r2SCAN molecular dynamics run on bare Pt(111), one impact of a neutral 14.3 eV Xe atom, incident at 45° from the normal, on a line that passes 1.71 Å from Pt at the top and 0.47 Å from Pt at the top, slab at 0 K (remark: not checked against measurements; one trajectory, not a mean) finished: final kinetic energy of the scattered Xe atom = 7.72 eV, E_out/E_in for reflected Xe = 54.0 %, θ_f (scattered Xe, from normal) = 45 °, deflection angle of the reflected Xe from its incoming direction = 91 °